First-principles data

Within DFT-PBE, GeMn<sub>3</sub> (space group Pm-3m) is found to have an atomic volume of 12 Å³ per atom. Within DFT-PBEsol, NiO<sub>3</sub>Zn<sub>2</sub> (space group Cm) (remark: not the ground state) is found to have an atomic volume of 12 Å³ per atom.